Simulation summary

At the r2SCAN level, Hf$_2$Sn$_2$S$_7$Te (Cm) (at 6 GPa) shows a first-shell Te bond distance (max.) of 2.883 angstrom and a (V − V$_0$)/V$_0$ of -10.63 %.